formula & symmetry & theory & electron effective mass [m_e] \\
\hline
Cs3Rb3Zn2O5 & Cm & r²SCAN & 0.42 \\
half-Heusler RuNbSb & - & r²SCAN & 0.32 \\
MnSrTlBr$_5$ & C2/c, no. 15 & r2SCAN+U+rVV10 & 1.70 \\
Mn$_3$GeBr$_8$ & R$\bar{3}$m, no. 166 & r2SCAN+U+rVV10 & 1.60 \\
ReCdSr$_2$O$_6$ & C2/m, no. 12 & r²SCAN & 2.80 \\
RuOF2 & Immm & r2SCAN+rVV10 & 0.49 \\
RbCeCuSe3 & Cmcm & r2SCAN+rVV10 & 40.00 \\
Na$_2$RbAs & Pmmn, no. 59 & r2SCAN+rVV10 & 0.13 \\
double perovskite CrFeLa$_2$O$_6$ & P2$_1$/c, no. 14 & r2SCAN+U & 4.00 \\
CrBi$_2$TlO$_6$ & R3, no. 146 & r2SCAN+U & 0.73 \\
Ba$_2$GaO$_7$H$_7$ & C2/c, no. 15 & r²SCAN & 0.45 \\
C10H7Br2NO2 & P-1 & r2SCAN+rVV10 & 9.20 \\
AlSrSiN$_3$ & P2$_1$, no. 4 & r²SCAN & 0.86 \\
Rb2YCu3F12 & C2 & r²SCAN & 18.00 \\
Pb$_3$O$_2$I$_2$ & Pnma, no. 62 & r2SCAN+rVV10 & 0.71 \\
HfYSbO$_6$ & P$\bar{3}$1c, no. 163 & r²SCAN & 0.61 \\
RuRh$_2$MgO$_6$ & R3, no. 146 & r²SCAN & 2.90 \\
C$_7$H$_8$O$_2$ & P2$_1$/c, no. 14 & r2SCAN+rVV10 & 16.00 \\
La$_3$RbF$_{10}$ & Fm$\bar{3}$m, no. 225 & r²SCAN & 4.30 \\
BaAg2TiO4 & I222 & r²SCAN & 0.72 \\
AgDyRaS$_3$ & C2/m, no. 12 & r2SCAN+rVV10 & 0.46 \\
KFeRhSe3 & P-1 & r²SCAN & 1.70 \\
SrV2TeO8 & C2/m & r²SCAN & 1.20 \\
CoU$_2$F$_{10}$·8H$_2$O & P2$_1$/c, no. 14 & r2SCAN+U+rVV10 & 19.00 \\